Computed values

## beta-Ge3N4, +2% equibiaxial strain in (11-20)
DFT (PBEsol) results
average electron effective mass: 0.24 mₑ

## cadmium arsenide (CdAs2) (I4122, tetragonal), +1.6% equibiaxial strain in (100)
r2SCAN meta-GGA results
average electron effective mass: 0.21 mₑ
expt.: unstrained CdAs2 (I4122): electron mass = 0.2 m_e

## Cd3 Se5 Te1 Zn3 (P3m1, trigonal), +1.6% equibiaxial strain in (0001)
HSE06 hybrid DFT results
average electron effective mass: 0.12 mₑ

## C4H6N2S2Sn (Pmmn, orthorhombic), P = 1 GPa
HSE06+D3 results
average electron effective mass: 0.97 mₑ

## indium tin sulfide (In4SnS4) (Pa-3, cubic)
HSE06 hybrid DFT results
average electron effective mass: 0.18 mₑ

## C6H4BCl3N2Te (C2/m, monoclinic)
DFT-LDA results
average electron effective mass: 2.13 mₑ

## C11H13ClN2O (P-1, triclinic), +1% strain applied along the [100] axis
HSE06+D3 results
remark: doubtful
average electron effective mass: 4.76 mₑ

## BeHgGe2As4 (Aem2)
r2SCAN meta-GGA results
remark: doubtful: the gap is so narrow that the bands may be inverted
average electron effective mass: 0.04 mₑ

## Mo1 S3 Te1 W1, atomically thin sheet
optB88-vdW results
average electron effective mass: 0.47 mₑ

## H12 N3 O1 P1 Si6 (R3m, rhombohedral)
rVV10 results
average electron effective mass: 0.72 mₑ

## 15R-ZnS (R3m, rhombohedral), -0.75% strain applied along the [0001] axis
vdW-DF-C09 results
average electron effective mass: 0.16 mₑ
expt.: unstrained ZnS (hexagonal (C6v)): electron mass = 0.28 m_e (single crystal)

## Cs4 K2 P1 Sb1 (P-6m2, hexagonal)
r2SCAN meta-GGA results
average electron effective mass: 0.20 mₑ

## perovskite CdTiO3 (Pnma, orthorhombic), +0.8% strain applied along the [001] axis
r2SCAN meta-GGA results
average electron effective mass: 0.88 mₑ

## C10H8As3O6Ta (C2, monoclinic)
rVV10 results
average electron effective mass: 1.30 mₑ

## Be8CoIrAl2 (P-4m2), +1% uniaxial strain along [100]
DFT (PBEsol) results
remark: doubtful
average electron effective mass: 0.38 mₑ

## As1 Be2 P3 Si2 (C2, monoclinic)
SCAN+rVV10 results
average electron effective mass: 0.33 mₑ